orthorhombic Ru3Pt3Hf2 [Pmmm], at the lattice parameters of Hf2Pt3Ni3 | DFT-r2SCAN | near-Fermi-level density of states (DOS, window half-width ≈ 0.2 eV) 0.752 states/eV per atom
trigonal Pb2Ge3C [P3m1] | DFT-PBEsol | near-Fermi-level density of states (DOS, window half-width ≈ 0.2 eV) 0.204 states/eV per atom | shear modulus (VRH average) 24.91 GPa | polycrystalline Young's modulus (Hill) 65.02 GPa | second-order elastic constant C11 92.46 GPa | second-order elastic constant C12 37.14 GPa | second-order elastic constant C13 34.77 GPa
Ru6AgCu [C2/m] | DFT-PBEsol | near-Fermi-level density of states (DOS, window half-width ≈ 0.2 eV) 1.308 states/eV per atom
NbPt3 [Pm-3m], -1.5% uniaxial strain along [001] | DFT-HSE06 | near-Fermi-level density of states (DOS, window half-width ≈ 0.2 eV) 1.069 states/eV per atom | mean carrier speed at the Fermi energy 3.109 10⁵ m/s